r2SCAN gives Ru5Sc4W in P4/mmm a permittivity at 633 nm (ε1) of 3.8 and a permittivity at 633 nm (ε2) of 24.
r2SCAN predicts that GeRhSc in P4/nmm has a states at the Fermi level of 0.42 per eV per atom.